Within HSE06, Pb2SnTiO6 [P21/c] is found to have a theoretical minimum direct band gap of 2.676 eV.
Within RPBE, a nanosheet of gallium(II) sulfide (-0.5% uniaxial strain in its plane, at right angles to a shortest lattice vector) is found to have a theoretical minimum direct band gap of 2.475 eV.